## C2Nb4SiZn in P-6m2
DFT-HSE06 results
calculated VBM–CBM gap: 0.0 eV